We ran PBEsol ΔSCF on r2SCAN geometries on O on C's site next to Ti on Si's site in 4H-SiC (P63mc) (4H polytype, charge +2, on the C site with 4 Si at 1.88 to 1.90 Å and the Si site with 4 C at 1.88 to 1.89 Å, atom: Ti with 3 C at 1.97 to 2.01 Å and 1 O at 2.05 Å, part of the defect) (remark: such values missed their lab check, which had only other elements) and found that its ΔEB(Ti 2p) relative to Ti_Si (q = 0) is 1.31 eV.
When Si3H8(ads) → SiH3SiHSiH3(ads) + H(ads) on C54 TiSi2(111) (Si termination, CH3CH(CH3)O precoverage 4.4 nm⁻²) (slab cell with a surface area of 1.36 nm²) is calculated with harmonic transition-state theory on RPBE//rev-vdW-DF2 (remark: the surface itself rearranges; the layer rearranges into a lower form than its reference; an adsorbed state may be short-lived; it may split as it lands; the layer has a lower arrangement that the search missed; counts from the reactant's rearranged layer; the top may be too high, as its layer is in a higher form than the reactant's; the search may have missed a lower arrangement of the layer; the reactant is unbound in this method, so this means little), the 200 °C forward rate constant, log10(k/s⁻¹) is -24.1, the 300 °C forward rate constant, log10(k/s⁻¹) is -18.3 and the 400 °C forward rate constant, log10(k/s⁻¹) is -14.2.